Q: What does SevenNet-l3i5+D3(BJ) (machine-learned potential) give for TiP2O6F2 (No. 147)?
A: The Hill shear modulus is 21.57 GPa, the polycrystalline Young's modulus (Hill) is 49.31 GPa, the C11 is 91.63 GPa, the C12 is -15.63 GPa, the C13 is 18.82 GPa and the C33 is 18.70 GPa.

Q: What does MACE-MPA-0 (machine-learned potential) give for RbCs2TeH (No. 123)?
A: The Hill shear modulus is 9.26 GPa, the polycrystalline Young's modulus (Hill) is 23.21 GPa, the C11 is 35.79 GPa, the C12 is 6.18 GPa, the C13 is 7.08 GPa and the C33 is 29.34 GPa.